{"formula": "lithium(100) [Im-3m] deposited on dicobalt boride (110) [I4/mcm]", "xc": "r2SCAN+rVV10", "W_sep [J/m^2]": 2.65, "closest atomic contact across the interface [Å]": 2.41, "contact potential difference Φ(film) − Φ(substrate) [eV]": -1.79}
{"formula": "SiGe (Ge content 37.5%)/silicon heterojunction, strained to Si (110)", "xc": "HSE06 with spin–orbit coupling", "E_c(second layer) - E_c(first layer) [eV]": -0.0807, "E_v(first layer) - E_v(second layer) [eV]": 0.408, "calculated bandgap of the first layer [eV]": 0.795, "calculated bandgap of the second layer [eV]": 1.12}